{"formula": "AuCrTe4", "sg": "P2/m", "xc": "r²SCAN+rVV10", "Au rms displacement from equilibrium along a, ⟨u_a²⟩^(1/2), at 298 K [Å]": 0.128, "u_rms(Au) along b at 298 K [Å]": 0.089, "r.m.s. amplitude of thermal vibration of Au along the c-axis at T = 298 K [Å]": 0.099, "Cr rms displacement from equilibrium along a, ⟨u_a²⟩^(1/2), at 298 K [Å]": 0.095, "u_rms(Cr) along b at 298 K [Å]": 0.089, "r.m.s. amplitude of thermal vibration of Cr along the c-axis at T = 298 K [Å]": 0.099}
{"formula": "Cl4CrNa2", "sg": "P2_1/c", "xc": "r²SCAN+U", "Na rms displacement from equilibrium along a, ⟨u_a²⟩^(1/2), at 298 K [Å]": 0.153, "u_rms(Na) along b at 298 K [Å]": 0.206, "r.m.s. amplitude of thermal vibration of Na along the c-axis at T = 298 K [Å]": 0.156, "Cr rms displacement from equilibrium along a, ⟨u_a²⟩^(1/2), at 298 K [Å]": 0.135, "u_rms(Cr) along b at 298 K [Å]": 0.118, "r.m.s. amplitude of thermal vibration of Cr along the c-axis at T = 298 K [Å]": 0.135}
{"formula": "K3NbS4", "sg": "Pnma", "xc": "r²SCAN+rVV10", "S rms displacement from equilibrium along a, ⟨u_a²⟩^(1/2), at 298 K [Å]": 0.145, "u_rms(S) along b at 298 K [Å]": 0.170, "r.m.s. amplitude of thermal vibration of S along the c-axis at T = 298 K [Å]": 0.159}
{"formula": "Ba2CoNbO6", "sg": "I4/mmm", "xc": "r²SCAN+U", "r.m.s. amplitude of thermal vibration of Ba along the c-axis at T = 298 K [Å]": 0.073, "square root of the mean-square displacement (MSD) of Ba along an axis normal to c at 298 K [Å]": 0.074, "r.m.s. amplitude of thermal vibration of Co along the c-axis at T = 298 K [Å]": 0.063, "square root of the mean-square displacement (MSD) of Co along an axis normal to c at 298 K [Å]": 0.074, "r.m.s. amplitude of thermal vibration of Nb along the c-axis at T = 298 K [Å]": 0.070, "square root of the mean-square displacement (MSD) of Nb along an axis normal to c at 298 K [Å]": 0.055}
{"formula": "Ba3MgO6Pt", "sg": "R-3c", "xc": "DFT (r2SCAN)", "r.m.s. amplitude of thermal vibration of Ba along the c-axis at T = 298 K [Å]": 0.082, "square root of the mean-square displacement (MSD) of Ba along an axis normal to c at 298 K [Å]": 0.077, "r.m.s. amplitude of thermal vibration of Mg along the c-axis at T = 298 K [Å]": 0.075, "square root of the mean-square displacement (MSD) of Mg along an axis normal to c at 298 K [Å]": 0.082, "r.m.s. amplitude of thermal vibration of Pt along the c-axis at T = 298 K [Å]": 0.056, "square root of the mean-square displacement (MSD) of Pt along an axis normal to c at 298 K [Å]": 0.059}
{"formula": "tetragonal garnet CaGeO3", "xc": "DFT (r2SCAN)", "r.m.s. amplitude of thermal vibration of Ca along the c-axis at T = 298 K [Å]": 0.077, "square root of the mean-square displacement (MSD) of Ca along an axis normal to c at 298 K [Å]": 0.078, "r.m.s. amplitude of thermal vibration of Ge along the c-axis at T = 298 K [Å]": 0.061, "square root of the mean-square displacement (MSD) of Ge along an axis normal to c at 298 K [Å]": 0.061, "r.m.s. amplitude of thermal vibration of O along the c-axis at T = 298 K [Å]": 0.078, "square root of the mean-square displacement (MSD) of O along an axis normal to c at 298 K [Å]": 0.078}
{"formula": "Ba3InS6Sm", "sg": "R-3c", "xc": "r²SCAN+rVV10", "r.m.s. amplitude of thermal vibration of S along the c-axis at T = 298 K [Å]": 0.092, "square root of the mean-square displacement (MSD) of S along an axis normal to c at 298 K [Å]": 0.100}
{"formula": "low-cristobalite GaO4P", "xc": "DFT (r2SCAN)", "Ga rms displacement from equilibrium along a, ⟨u_a²⟩^(1/2), at 298 K [Å]": 0.096, "u_rms(Ga) along b at 298 K [Å]": 0.098, "r.m.s. amplitude of thermal vibration of Ga along the c-axis at T = 298 K [Å]": 0.095, "P rms displacement from equilibrium along a, ⟨u_a²⟩^(1/2), at 298 K [Å]": 0.093, "u_rms(P) along b at 298 K [Å]": 0.090, "r.m.s. amplitude of thermal vibration of P along the c-axis at T = 298 K [Å]": 0.093}